| Crystal | Symmetry | Functional | Distance between the nearest carbon and nitrogen atoms [Å] | Distance between the nearest boron and carbon atoms [Å] | Distance between the nearest copper and nitrogen atoms [Å] |
|---|---|---|---|---|---|
| CuB2C8N8 | C2/m | r²SCAN+rVV10 | 1.15 | 1.58 | 1.96 |